DFT results

[v2-sregTM] tetragonal CGe4Sn [I-4m2], -0.75% biaxial strain in the (001) plane (remark: doubtful: the average over energy may be far from the value at the Fermi level itself, and can even change the other way): D(E) averaged from about 0.2 eV below to about 0.2 eV above E_F = 0.192 states/eV per atom